First-principles data

Formula  Symmetry  Case  Method  Remark  Result
baddeleyite-type HfO$_2$  -  tantalum-lanthanum pair (Ta$_\text{Hf}$–La$_\text{Hf}$), charge -1, spin 1/2, about C1 symmetry, nucleus: Hf with 7 O at 2.06 to 2.26 Å, 3.41 Å from the atom with the most spin  HSE06  -  Voronoi spin population of the atom 0.009 electrons; atomic d spin population ρ$_d$ (PAW sphere) 0.008 electrons
freestanding Hf$_{0.5}$Zr$_{0.5}$O$_2$ membrane with (101) faces and 8 cation layers, derived from the polar oIII polymorph (Pca2_1)  -  polarization along c, alternating Hf and Zr planes, 1×2 supercell, 1 O²⁻ moved from the negative to the positive surface per 74 Å² cell  r2SCAN+rVV10  not checked against measurements  surface energy (mean of both faces) 2.06 J/m2; relative energy with the bulk monoclinic (P21/c) phase set to zero 630.7 meV per cation; energy of the parent bulk crystal relative to the bulk monoclinic (P21/c) phase 38.7 meV per cation; electron potential energy in vacuum outside the positive polar surface minus that outside the negative one 0.69 eV
W on Rh(111)-supported pseudomorphic bilayer Cu (one adatom)  -  -  transition-state theory on PBEsol  not checked against measurements; a lower site may have been missed; the adatom is metastable, as it's lower once it enters or rearranges the surface; it's partly embedded in the top layer; functionals disagree on its spin; the added element's arrangement is assumed; the prefactor is assumed, and may be tenfold off  single-path rate of place exchange between adatom and surface atom at 25 °C 6.1e+09 s⁻¹; single-path rate of place exchange between adatom and surface atom at 100 °C 3.1e+10 s⁻¹; single-path rate of place exchange between adatom and surface atom at 250 °C 2.1e+11 s⁻¹; single-path rate of place exchange between adatom and surface atom at 400 °C 6.5e+11 s⁻¹
product complex of the gas-phase ligand exchange Nb((CH3)3CN)(N(CH3)2)3 + Si2H6 → NbH((CH3)3CN)(N(CH3)2)2 + CH3N(CH3)SiH2SiH3  -  singlet state  ωB97X-D3(BJ)  -  entropy with respect to the infinitely separated reactants (298 K, 1 bar) -184.2 J/(mol K); q$_{Hirshfeld}$ (first reactant fragment) 0.14 e
gaseous W(NH2)2  -  name: diamidotungsten  binary-encounter-Bethe (BEB) theory on G0W0 levels//ωB97X-D3(BJ)  not checked against measurements; a ground state's spin is unsure  total ionization cross section at an incident electron energy of 50 eV 12.7 Å²; total ionization cross section at an incident electron energy of 70 eV 13.1 Å²; total ionization cross section at an incident electron energy of 100 eV 12.5 Å²; total ionization cross section at an incident electron energy of 200 eV 9.74 Å²; total ionization cross section at an incident electron energy of 500 eV 5.67 Å²; total ionization cross section at an incident electron energy of 1000 eV 3.42 Å²
IrAl  No. 221  random substitution of aluminum by titanium, 11.8 defects per 100 lattice sites, i.e. 24% of the Al sublattice  PBEsol  a cell changed shape, which a film might not allow  minimum Ti–Ti nearest-neighbor distance 2.92 angstrom; smallest separation between any titanium atom and its nearest aluminum neighbour 2.85 angstrom; smallest separation between any titanium atom and its nearest iridium neighbour 2.58 angstrom; minimum Al–Al nearest-neighbor distance 2.85 angstrom; smallest separation between any aluminum atom and its nearest iridium neighbour 2.57 angstrom; minimum Ir–Ir nearest-neighbor distance 2.87 angstrom
ZnInGaO4  R3m  Fe on In's site, ordered model, charge +1, 4 unpaired electrons  HSE06  its small supercell probably lowers the symmetry  interatomic distance r(Fe–O) to the 5th closest O atom 2.11 angstrom; Fe–O stretching force constant for the 5th nearest O atom 0.3 eV/Å²; interatomic distance r(Fe–O) to the 6th closest O atom 2.15 angstrom; Fe–O stretching force constant for the 6th nearest O atom -0.3 eV/Å²
bimolecular surface reaction of Al(CH$_3$)$_3$Cl and NiCl adsorbates to Al(CH$_3$)$_2$Cl and Ni(CH$_3$)Cl adsorbates on the (111) face of nickel  -  -  rev-vdW-DF2  this method missed its lab check; a bond is so stretched that an adsorbate may be little more than its pieces; the path may rise further; the path may not begin at the reactant's pose; only an estimate, as no saddle converged  activation barrier with respect to the separately adsorbed reactants 0.13 eV
reaction Al(dmap)(CH3)* → Al(dmap)* + CH3* on Al/Cu-terminated η2-CuAl(001) (axes b < c < a)  -  dmap: 1-dimethylamino-2-propoxide  r2SCAN+rVV10//rev-vdW-DF2  this method puts whole depositions too far uphill  ΔE$_r$ (each adsorbed species calculated separately) -0.10 eV
NbB$_2$  No. 191  hydrogen at an interstitial site (H$_\text{i}$), energetically preferred site, H with 1 neighboring B  r2SCAN  the real crystal is probably full of vacancies, unlike this ideal one  Bader charge on H -0.49 e; H Bader volume 3.0 Å^3
SiH3 adsorbed on Ir(111) precovered with 1.9 hfac per nm²  -  1.61 nm² cell, hfac: hexafluoroacetylacetonate  rev-vdW-DF2  this method missed its lab check on clean surfaces; a bond is so stretched that an adsorbate may be little more than its pieces; an adsorbed state may be short-lived  formation energy referenced to gas-phase SiH$_4$ and H$_2$ -1.59 eV
gaseous PtS2  -  name: platinum disulfide  G0W0@ωB97X-D3(BJ)//ωB97X-D3(BJ)  not checked against measurements; spin-contaminated  ionization energy of occupied level 7, counted from the highest, degenerate levels grouped 21.3 eV; ionization energy of occupied level 8, counted from the highest, degenerate levels grouped 22.9 eV
α-SiO$_2$ (cristobalite) (101) with 4.9 surface Si-CH$_3$ moieties per nm²  -  etch step (*O)3Si(CH3) + HF(g) → (*O)2SiF(CH3) + *OH (HF breaking the Si-O back bond), in-plane cell area of 1.63 nm²  HSE06-D3(BJ)//r2SCAN+rVV10 with a ωB97M-V cluster correction  not checked against measurements  energy change on adsorption of the intact reactant (negative if bound) -0.39 eV; energy of the product state with respect to the non-interacting reactants 0.59 eV
single yttrium atom on the (100) face of iron  -  -  r2SCAN+rVV10  this method missed its lab check on barriers  hopping diffusion barrier E$_{hop}$ along the lowest-barrier direction 0.165 eV; exchange-mechanism migration barrier of the adatom at the surface 0.849 eV
gas-phase proton-transfer reaction MoO$_2$(CH$_3$O)Cl + CH$_3$OH → MoO$_2$(CH$_3$O)$_2$ + HCl  -  -  PW6B95-D3(BJ)//ωB97X-D3(BJ)  the same calculation in ωB97M-V missed its lab check on transition metals' reaction enthalpies  Δ$_r$H(298 K) 17.7 kJ/mol
amorphous In-Ga-Zn-O (In:Ga:Zn = 5:1:6)  -  O atom (bonded to 2 In and 2 Zn; 3.58 Å from the defect) at interstitial H (charge -1; as a hydroxyl; nearest metals Zn at 2.5 Å, Zn at 2.6 Å, Ga at 2.7 Å, In at 2.7 Å and In at 2.8 Å)  LAK on r2SCAN geometries  such values missed their lab check; a learned potential made the glass; it may ionize in a larger cell; metals trap two of the electrons, and in HSE06 such forms are almost never as stable as charge +1; includes a lasting rearrangement of the glass  NQCC C_Q for ¹⁷O 2.00 MHz